First-principles data

At the r²SCAN on HSE06 geometries level, a C–Si defect pair (CB–SiB) in BN (space group F-43m, cubic) (charge +1, spin 1/2, about Cs symmetry, nucleus: B with 4 N at 1.54 to 1.57 Å, 2.32 Å from the atom with the most spin) (remark: this charge is never the stable one) shows a ¹¹B quadrupolar coupling constant CQ of 0.32 MHz and a net spin within the atom's Voronoi cell of 0.018 electrons.

According to r²SCAN on HSE06 geometries, a C–Si defect pair (CO–SiHf) in ordered Hf0.5Zr0.5O2 (space group Pc, monoclinic) (polar orthorhombic phase, Hf and Zr in alternate (001) planes, charge +1, spin 1/2, on the O site with 2 Hf and 1 Zr at a mean 2.11 Å, about C1 symmetry, nucleus: Hf with 7 O at 2.09 to 2.24 Å, 3.11 Å from the atom with the most spin) (remark: the isotropic part lacks core polarization) has an A_iso(¹⁷⁷Hf) of 24.4 MHz and a ¹⁷⁷Hf anisotropic hyperfine parameter b (A∥ = a + 2b) of 1.18 MHz.

At the DLPNO-CCSD(T)/CBS//B3LYP-D4 plus ωB97M-V/SMD solvation level, the breaking of the Si-O bond in a cluster model of SiO2, Si(OH)3-OSi(OH)3, on reaction with HF in the aqueous phase (no explicit water beyond the model, etchant concentration 1 mol·L⁻¹, associative mechanism) (remark: this method missed its lab check) shows a reactant-complex free energy at 25 °C, referenced to the free reactants of 6.5 kJ mol⁻¹, a Gibbs free energy of the first transition state (Si-F bond formation and H transfer) relative to the separated reactants at 25 °C of 102.6 kJ mol⁻¹, a free energy of the adduct intermediate relative to the isolated reactants at 25 °C of 8.2 kJ mol⁻¹, a ΔG(separated reactants → TS2) for Si–O bond cleavage with transfer of hydrogen at 25 °C of 100.3 kJ mol⁻¹ and a product-complex free energy at 25 °C, referenced to the free reactants of -4.3 kJ mol⁻¹.

According to r²SCAN with semicore states, an O atom (bonded to 3 In and 1 Zn at 1.94 to 2.21 Å) in amorphous InZnO_x (In/Zn = 2/1) (non-defective cell, melt-quench realization 6) (remark: such values missed their lab check; a learned potential made the glass) has a C_Q (e²qQ/h) of ¹⁷O of -2.15 MHz.

According to ωB97M-V//r²SCAN+rVV10, the reaction Ni(tfac)* + Htfac(g) → Ni(tfac)2* + H* (on O) (tfac = trifluoroacetylacetonate) at a top Ni atom (originally bonded to 5 O) on clean NiO(100) surface (1.38 nm² slab cell) (remark: not checked against measurements; crowded by its periodic images) has a ΔE_uptake of the ligand of -1.45 eV.

At the r²SCAN level, an O atom (bonded to 3 In; 2.89 Å from the defect) at interstitial H (charge -1; as a hydroxyl; nearest metals In at 2.6 Å, In at 2.7 Å, In at 2.7 Å, In at 2.9 Å and In at 3.5 Å) in amorphous-phase In2O3 (remark: such values missed their lab check; a learned potential made the glass; it may ionize in a larger cell; metals trap two of the electrons, and in HSE06 such forms are almost never as stable as charge +1; includes a lasting rearrangement of the glass) shows a C_Q (e²qQ/h) of ¹⁷O of 5.49 MHz and an EFG asymmetry parameter η of 0.29.

At the rev-vdW-DF2 level, hydrogen loss from adsorbed CH3OH (CH3OH* → CH2OH* + H*) on the Rh(211) slab carrying 1.7 preadsorbed C5H4Me groups per nm² (slab cell with a surface area of 1.78 nm²) (remark: this method missed its lab check on clean surfaces' barriers; the layer has a lower arrangement that the search missed) shows an activation energy from the adsorbed reactant of 0.54 eV and a reverse activation energy relative to the separately adsorbed products of 0.89 eV.

At the r²SCAN level, a Si substitutional on Zn (SiZn) in ordered Mg0.125Zn0.875Se (space group F-43m, cubic) (ordered alloy, 24g, Se×4 at 2.46 Å on average) (remark: this charge state isn't settled) shows a QTAIM charge of the Si atom with the defect in the +2 charge state of 2.16 e and a QTAIM charge of the Si atom with the defect in the 0 charge state of 0.83 e.